Calculated properties

With r2SCAN meta-GGA, we obtain for wurtzite AlN with Ca on 6.25% of the cation sites and compensating vacancies on 2.08% of the N sites (fully relaxed Al₄₅Ca₃N₄₇ supercell, one special quasi-random structure) an ε11^S (static, ⊥ c) of 8.34 and an ε33^S (static) of 10.84.

With r2SCAN + Landauer transport, we obtain for the Σ33 (441)[1-10] symmetric tilt grain boundary in fcc Ir (remark: this method missed its lab check; may include another fault beside the boundary) an areal resistance of 0.647 fΩ m², a mean electron reflectance of 56.4 % and a Landauer G/A of 0.8716 ×10¹⁵ S/m².

With optB88-vdW//rev-vdW-DF2, we obtain for H atom transfer from adsorbed CH₂OH to the Si-terminated CoSi₂(111) surface, leaving CHOH* (remark: not checked against measurements) a ΔrE for separately adsorbed species of 0.17 eV.

With HSE06 hybrid DFT, we obtain for fluorine substituting for oxygen in amorphous InGaZnO₄ (at an O site originally bonded to Ga at 1.88 Å, Zn at 2.06 Å, Ga at 2.15 Å, In at 2.18 Å) (remark: a learned potential made the glass; not checked against measurements; one site in one model; may include the glass's own relaxation; in a larger cell the conduction band may take its electrons) an E_CBM - E(+/−) of -1.08 eV.

Calculations on S-substitutional C in freestanding ML 2H-WS₂ with HSE06 hybrid DFT (remark: a lower bound, as the guest's own compounds aren't counted; not checked against measurements) yield a formation energy of the neutral defect under W-rich conditions, with C from graphite of 2.59 eV and a formation energy of the neutral defect under S-rich conditions, with C from graphite of 3.96 eV.

With binary-encounter-Bethe (BEB) theory on Hartree-Fock orbitals with an ωB97M-V threshold, we obtain for gaseous SnMeBr2 (name: dibromo(methyl)tin) (remark: not checked against measurements) a peak electron-impact total ionization cross section (TICS) of 14.7 Å² and an electron ionization (EI) cross-section peak energy of 61 eV.

Calculations on the gas-phase dissociative electron attachment e⁻ + nPrCOOH → CH2C(O)OH + C2H5⁻ (parent molecule: butyric acid) with B2GP-PLYP-D3(BJ)//ωB97X-D3(BJ) (remark: not checked against measurements) yield a thermodynamic threshold (T = 0 K) of 3.86 eV.

Calculations on the reaction Si3H8(g) → SiH(SiH3)2* + H* (dissociative adsorption) at the two atoms of one dimer (bare Si and bare Si) on (001)-oriented Si with an otherwise Cl-saturated 2×1 surface reconstruction (slab area 2.36 nm² per cell) with r2SCAN+rVV10 (remark: so low a frequency is only rough) yield a saddle-point imaginary-mode frequency (lower bound) of 113 cm^-1.